Mg+Hf co-substituted rocksalt AlN (cation-site fractions: 8.33% Mg, 8.33% Hf), cell and ions relaxed to zero stress, single Al40Mg4Hf4N48 SQS cell
functional: DFT (LDA)
remark: the same calculation in HSE06 missed its lab check
computed band-gap energy (counting any defect levels): 2.10 eV